At the PBE+D3(BJ) level, Mo2S3Se in P-6m2, #187 shows a volume of 18 Å³ per atom.